Computed values

r2SCAN+rVV10 predicts that a surface Ru atom (bonded to 9 Ru, and to 2 C of the adsorbate; level with the adsorbate-free surface's top heavy atom; one of 3 alike) beside intact adsorbed NiCp2 on bare Ru(0001) (coverage 0.99 per nm²) (remark: partly dissociated, with a bond stretched by over 18%) has a shortest bond length Ru-Ru of 2.58 Å, a longest bond length Ru-Ru of 2.76 Å, a shortest bond length Ru-C (to the adsorbate) of 2.19 Å and a longest bond length Ru-C (to the adsorbate) of 2.55 Å.